DFT results

| crystal | space group | case | method | remark | result |
|---|---|---|---|---|---|
| WCl6 + PH3 → W(PH2)Cl5 + HCl (gas-phase protonolysis) | - | - | PBE0-D3(BJ)//ωB97X-D3(BJ) | the same calculation in ωB97M-V missed its lab check on activation energies | activation enthalpy at 298 K (from separated reactants, singlet path) 110.7 kJ/mol |
| bare non-crystalline InGaZnO4 | - | one impact of a neutral 5 eV H atom, 0° incidence, aim 0.1 Å from the highest In atom, line of flight 1.69 Å from O at 0 Å and 0.10 Å from In at −1.2 Å relative to the top, T_slab = 0 K, at F_max on the projectile | r2SCAN+rVV10 on r2SCAN geometries | not checked against measurements; one trajectory, not a mean; a learned potential made the glass | potential energy (relative to the slab at rest and the projectile far away) 4.89 eV |
| O atom in an interstitial site at the Σ11 (113) symmetric tilt grain boundary with tilt axis [1-10] in fluorite CoSi2 | - | 1 solute atom per 0.94 nm² | GGA-PBEsol | not checked against measurements; it's nearly two separate defects in one place; on the faces it's nearly two separate defects; the fracture surfaces are metastable | Rice-Wang change in the work of separation per solute atom (negative if embrittling) (solute at its most stable site on either fracture surface) -1.58 eV |
| SiO2/Si3N4 stack | - | N atom (bonded to 3 Si at 1.72 to 1.91 Å; 1.9 Å from the defect's centre; 5.0 Å into the amorphous Si3N4 from the other interface) at a Si dangling bond (backed by three N) (charge -1; 6.9 Å into the amorphous Si3N4 from the interface) in a stack | HSE06 ΔSCF | atoms' shifts narrowly missed their lab check; one small model of the interface | core-level N 1s binding-energy shift (relative to the mean line inside the amorphous Si3N4 without the defect) -1.21 eV |
| Hf1 O4 Zr1 | Pc | S(O), at an O site coordinated by 2 Hf and 2 Zr (mean distance 2.19 Å), magnetic moment 1 μB in charge state +5 and 0 μB in charge state +4, metastable configuration in charge state +5 | HISS + one-dimensional multiphonon theory with HSE06 coupling | it has rearranged away from the named sites; one charge is never the lowest (negative U); an unsure charge correction; a lower structure may be missing; the host also self-traps holes; the repulsion is overstated; such values missed their lab check badly, and real capture can be far faster | direct multiphonon capture cross-section at 300 K (hole capture at charge +4) 9e-22 cm² |
| zincblende ZnSe | - | C(Zn) | r2SCAN with HSE06 band edges | a charge may not be stable | lowest stable charge -2 e |
| monoclinic HfO2 | P21/c | W on Hf's site next to interstitial H, net spin 2 μB at charge -1 and 1 μB at charge -2, in a metastable form at charge -1 | r²SCAN | - | mass-weighted displacement ΔQ between the charge states (-1/-2) 5.77 amu^½ Å; largest displacement of an atom between the charge states (-1/-2) 0.53 Å |
| In-Ga-Zn oxide (amorphous, 3:2:1 metal atomic ratio) | - | Ga atom (bonded to 4 O; 3.96 Å from the defect) at an O vacancy holding one H (charge +1; as H on metal; the missing O was bonded to 1 In, 1 Ga and 2 Zn; nearest metals In at 2.0 Å, Zn at 2.1 Å, Zn at 2.3 Å, Ga at 2.5 Å and In at 3.6 Å) | HSE06 on r2SCAN geometries | such values missed their lab check; a learned potential made the glass; includes a lasting rearrangement of the glass | quadrupole coupling C_Q of ⁷¹Ga -16.2 MHz |
| wurtzite GaN | - | (As(N) + N(i)) complex, total magnetization (μB): 1 for q = +2, 0 for q = +1 | DD-r2SCAN | it has rearranged away from the named sites; one charge is never the lowest (negative U); the pair isn't bound at some charges | mass-weighted displacement ΔQ between the charge states (+2/+1) 1.88 amu^½ Å; largest displacement of an atom between the charge states (+2/+1) 0.14 Å |
| pristine anatase TiO2(001) | - | etch step (*Cl)2(*O)TiCl2 → the surface without it + TiCl4(g) (TiCl4 leaving; once the site has reacted with 4 HCl), 1.28 nm² surface cell | r2SCAN+rVV10 | not checked against measurements; it's only for a move to another site; the surface is metastable, as it has a lower form | reaction energy (to the adsorbed products, before desorption) 1.10 eV |
| clean Ru(0001) | - | band of the antisymmetric deformation of CH3 bonded to N (the lower in wavenumber of 2 such; one mode per cell) at the reacting site after the step NMe2* → MeN=CH2* + H* (earlier: NMe2 is adsorbed alone), cell area 1.0 nm² | r2SCAN+rVV10 | such values missed their lab check in r2SCAN+rVV10; the product may have lower forms | harmonic wavenumber 1422 cm-1; harmonic wavenumber with D in place of H 1023 cm-1 |
| Al1 In1 P2 | P-4m2 | Mg(i), atoms exchanged with reservoirs of the pure elements | rev-vdW-DF2 with HSE06 band edges | a lower state may be missing; not checked against measurements | formation energy with Fermi level in mid gap 1.19 eV; most stable charge with Fermi level in mid gap 2 e |
| N1 Ti2 | P4_2/mnm | iodine trapped by the titanium vacancy, V_Ti-trapped I, 8 Ti/2 N coordination, host N relaxed away from lattice sites, V_Ti formation counted, I delivered by HI with H2 evolved, pure Ti reference | r²SCAN | not checked against measurements | solution energy (without zero-point energy) 5.31 eV; solution energy (with zero-point energy) 5.33 eV |
| ScF3(100) at its sixfold site | - | ligand transfer F* + AlCl(CH3)2 → CH3* + AlFCl(CH3), which hands CH3 to a top Sc atom (originally bonded to 6 F), 1.62 nm² cell | RPBE//r2SCAN+rVV10 | r2SCAN+rVV10 missed its lab check on barriers; a higher saddle may lie on the way | activation barrier (from the start of the path) 0.59 eV; transition-state energy (relative to the separated reactants) -0.29 eV; reverse barrier (from the adsorbed products) 0.39 eV |
| Ti(NMe2)4 adsorbed on bare In0.5Ga0.5As(110) | - | molecularly adsorbed at 0.51 per nm² | RPBE-D3//r2SCAN+rVV10 | the same calculation in r2SCAN+rVV10 missed its lab check; the alloy is an ordered stand-in | adsorption energy (negative if bound) -1.01 eV |
| N_O defect near the interface of SiO2 with the polar faces of GaN | - | GaN(000-1)/a-SiO2, N face, interface 2, 6.0 Å into a-SiO2, site coordinated by 2 Si | HSE | one site in one model; this method missed its lab check | effective correlation energy U (charge 0) 2.40 eV |
| bare (10-10) facet of hexagonal wurtzite ZnO | - | reacted acetylacetone (enol) (split into C5H7O2 (on Zn) and H (on O)), surface coverage 0.75 nm⁻² | r2SCAN on r2SCAN+rVV10 geometries | other products may be lower | shift of the vacuum level by the adsorbate (relative to the adsorbate-free surface) -0.77 eV |
| zincblende SiGe | F-43m | Ag(Si), an ordered alloy, charge -1, spin 1, about C3v symmetry, nucleus: Ge with 3 Si at 2.36 to 2.37 Å and 1 Ag at 2.44 Å, 2.44 Å from the atom with the most spin | DD-PBE0 on HSE06 geometries | the ground state is unsure; rough, as it's sensitive to the k-mesh; the isotropic part lacks core polarization | isotropic ⁷³Ge hyperfine coupling a 5.19 MHz; axial ⁷³Ge hyperfine coupling b (A∥ = a + 2b) 0.16 MHz |
| In-Ga-Zn oxide (amorphous, 10:1:1 metal atomic ratio) | - | O atom (bonded to 3 In; 3.07 Å from the defect) at interstitial H (charge -1; as H on metal; nearest metals Zn at 1.9 Å, Ga at 2.0 Å, In at 2.1 Å, In at 3.1 Å and In at 3.1 Å) | r²SCAN | not checked against measurements; a learned potential made the glass; usually not the lowest form at this charge; without the cell's charged background, about 0.2 eV higher per unit of positive charge; with the core hole its sign may differ | initial-state O 1s binding-energy shift (relative to its element's mean in the defect-free film) -0.29 eV; initial-state O 1s binding-energy shift (relative to the same atom without the defect) 0.01 eV |
| regular Zr-O bonding site near the all-amorphous interface of ZrO2 on Al2O3 | - | 1.3 Å into the amorphous ZrO2 from interface 1, total charge 0, reaction: Zr-O + H2 → Zr-H + H-O | HISS | one path at one site in one model; an end point may not be fully relaxed; not checked against measurements | energy of the initial state relative to the neutral site alone and H2 in the gas 1.17 eV |
| Si3Ge:V (P-4m2, [V] = 7.5×10²⁰ cm⁻³, 6.25% of Ge sites) | - | chemically ordered alloy, periodic neutral impurities, r2SCAN lattice of the undoped host, spin-orbit coupling neglected | TASK on r2SCAN geometries | not checked against measurements | shift of the conduction band edge on doping (aligned at the host's cores) 0.071 eV; spectral weight kept by the conduction band edge 53 %; share of the conduction band edge on V 25 %; spin splitting of the conduction band edge (minority minus majority) -0.281 eV |
| AlHCl2 + H2 → AlH2Cl + HCl (gas-phase protonolysis) | - | - | ωB97X-D3(BJ) | - | reaction entropy at 298 K and 1 bar 20.9 J/(mol K); zero-point contribution to the reaction enthalpy 3.5 kJ/mol |
| zincblende GaP | F-43m | Os(Ga), total magnetization (μB): 1 for q = 0, 2 for q = -1 | DD-r2SCAN | the spin is unsure; such values missed their lab check | vertical emission energy if radiative (electron capture at charge 0) 0.64 eV; vertical photoionization energy (electron release from charge -1) 0.99 eV; vertical emission energy if radiative (hole capture at charge -1) 1.37 eV; vertical photoionization energy (hole release from charge 0) 1.71 eV |
| In2O3 (Ia-3) with F on 1.04% of the O sites (4.8×10²⁰ cm⁻³) | - | periodic array of neutral dopants, at the undoped r2SCAN lattice, no spin-orbit coupling | LAK on r2SCAN geometries | the same calculation in HSE06 missed its lab check | Fermi level above the valence band edge 2.701 eV; rise of the absorption edge 0.792 eV; optical effective mass of the electrons 0.336 m_e; unscreened plasma energy 1.40 eV |